Mg5Ga2 in C2/c, (001) surface, 4.5 Å film
functional: DFT-PBEsol
workfunction: 3.7 eV

Ni3C in P6322, (11-20) surface, 9.0 Å film
functional: HISS
computed bandgap energy: 0.0 eV

TaSnPtS6, neutral vacancy on the S sublattice (next to 1 Pt and 2 Sn) in a sheet, cell size N_atoms = 27
functional: DFT-PBEsol
distance between the outermost atomic planes: 3.301 Å
average outward displacement of the defect's nearest neighbors: 0.000 Å
largest displacement magnitude among host-lattice atoms: 0.678 Å

Sr4Pt2Au in R-3m
functional: MN15-L
average DOS within approximately ±0.4 eV of the Fermi level: 0.545 states/eV per atom

cubic Laves phase NbCo2
functional: vdW-DF3-opt1
average DOS within approximately ±0.4 eV of the Fermi level: 1.540 states/eV per atom

BaCa4Te5 in C2/m
functional: PET-OMat-S (machine-learned potential)
arithmetic mean of the Voigt and Reuss shear moduli: 20.88 GPa
E_Hill: 52.18 GPa
ν (Hill average): 0.250
longitudinal sound velocity vl (polycrystalline): 3.757 km s⁻¹
transverse acoustic velocity vT in polycrystalline form: 2.170 km s⁻¹
Debye characteristic temperature from elastic data: 219.2 K

CuNiSbS3 in P212121, (010) surface, 11.1 Å film
functional: DFT-HSE06
computed bandgap energy: 1.2 eV

BaPt4Si4 (100) surface in I4/m, d_slab = 12.7 Å
functional: DFT-HSE06
remark: doubtful: it includes the strain energy of another functional's geometry
surface energy per unit area: 1.3 J/m²

Zr6AlC4 in P21/m, Pb substituting for Al, 1 in 4
functional: BLYP
average DOS within approximately ±0.4 eV of the Fermi level: 0.366 states/eV per atom

Pd5Zn (10-10) surface in P-62m, d_slab = 8.2 Å
functional: DFT-HSE06
remark: doubtful: it includes the strain energy of another functional's geometry
surface energy per unit area: 1.6 J/m²

ZrIr2Zn in Fm-3m, Ru substitutional on Ir, site fraction 1/16
functional: DFT (LDA)
remark: doubtful: it includes the strain energy of another functional's geometry
substitution energy: 0.5 eV

VPtGa in I4mm, (110) surface, 9.8 Å film
functional: DFT-r2SCAN
average nearest-neighbor distance ⟨dNN⟩: 2.558 Å
film thickness (nucleus to nucleus): 8.445 Å
shortest nearest-neighbor distance: 2.501 Å

ScPdAuAg (100) surface in I-4m2, d_slab = 6.0 Å
functional: DFT-r2SCAN
workfunction: 4.1 eV

Ta2MoCo8Ni in P3m1
functional: DFT-r2SCAN
average DOS within approximately ±0.4 eV of the Fermi level: 1.075 states/eV per atom
spin polarization P close to the Fermi level: -23.14 %
highest spin magnetic moment among all atomic sites: 1.803 Bohr magnetons

ZrNi2Si2 in I4/mmm, Ir substitutional on Si, site fraction 1/10
functional: r2SCAN+rVV10+SOC
substitution energy: 1.9 eV

ilmenite-type MgGeO3 in R-3, Na substituting for Mg, 1 in 8
functional: DFT-PBEsol
M_tot per cell: 1 Bohr magnetons
highest spin magnetic moment among all atomic sites: 0.089 Bohr magnetons